Computed values

bare W(110), reaction [C5H7O2]* + Ru(tmm)(CO)3 → [C5H7O2]Ru(tmm)(CO)2* + CO (Ru(tmm)(CO)3 = tricarbonyl(trimethylenemethane)ruthenium) at a full inhibitor layer of acetylacetone (enol) (bound by Hacac → C5H7O2* + ½ H2; 2.7 per nm²), 1.48 nm² cell, gas at 10 Pa / transition-state theory on rev-vdW-DF2//r²SCAN+rVV10 (remark: not checked against measurements; with estimated vibrations) / Arrhenius activation energy for desorption of the gaseous product at 250 °C 1.79 eV / 250 °C desorption rate constant of the gaseous product, as log10(k/s⁻¹) 0.0
amorphous Si3N4, surface groups: 4.3 NH2/nm² + 4.3 NH/nm², inhibitor layer of methanesulfonic acid (bound by MeSO3H + NH2* → CH3SO3* + NH3), 1.16 nm² cell / ωB97M-V//r²SCAN+rVV10 (remark: r2SCAN+rVV10 missed its lab check on layers' densities and losses; one patch of a glass that a learned potential made; the slab has a lower form) / saturation coverage θ_sat (filled until no sites remain or further molecules gain over 0.8 eV less than the first) 3.4 molecules per nm²